Calculated properties

Sr₃Au₄Sn₄ in Immm by r²SCAN, with independent particles → 365 nm k value of the film 2.67, n (film, λ = 365 nm) 2.03
pyrite-type PtSb2 in Pa-3 by r²SCAN → total magnetic moment per atom 0.0 μB per atom
K₄CuTeO₆ in P1̄ by r²SCAN+U → maximum phonon frequency ω_max at the Gamma point (no NAC) 636 cm^-1, relative contribution of the strongest band to the total infrared intensity 15 %, I_IR of the most intense line 763 km/mol per formula unit, total integrated infrared absorption intensity per unit volume 28.69 km/mol per Å³
Nb₂CdC in P6₃/mmc by r²SCAN → theoretical energy band gap 0.0 eV
ordered Hg₀.₂₅Cd₀.₇₅Te in P4̄3m by strained cells' stresses (r²SCAN+rVV10) → longitudinal elastic constant supplied to AMSET 61 GPa
SnSb₃ in R3̄m by r²SCAN+rVV10, from the optical spectrum → conduction-electron plasma energy 3.71 eV
ZnInGaSe₄ in I4̄, gap: own, wavelength: 589, thickness: 500 by r²SCAN with independent particles and r²SCANh's gap, where absorption reaches 1 per μm → absorption onset (α = 1 μm⁻¹) 2.37 eV
Hf2ZrIrN in Cmcm by r²SCAN → shear modulus 92 GPa, Young's modulus E 238 GPa
Ag₂ZnGeTe₄ in I4̄ by r²SCAN+rVV10 → incompressibility 49 GPa
ZrPd6Zn in P4/mmm by r²SCAN → shear modulus 56 GPa, Young's modulus E 152 GPa
Ga2SbAs in I-42d by HSE → theoretical energy band gap 1.1 eV [observed: GaAs0.5Sb0.5 (alloy, F-43m): band gap 0.81 eV]
KSbP₂Se₆ in P2₁ by AMSET (on HSE06's bands) → photodiode electron mobility μ_n 2.1 cm2/V·s, photodiode hole mobility μ_h 2.9 cm2/V·s